LAK on r2SCAN geometries predicts that an O atom (bonded to 1 In and 2 Ga; 1.71 Å from the defect) at interstitial H (charge -1; as a hydroxyl; nearest metals Ga at 2.3 Å, Ga at 2.5 Å, In at 2.7 Å, In at 2.9 Å and Ga at 2.9 Å) in a-InGaZnO4 cooled at a rate of 3 × 10¹² K/s (remark: such values missed their lab check; a learned potential made the glass; it may ionize in a larger cell; metals trap two of the electrons, and in HSE06 such forms are almost never as stable as charge +1; includes a lasting rearrangement of the glass) has a nuclear quadrupole coupling constant C_Q of ¹⁷O of 4.69 MHz.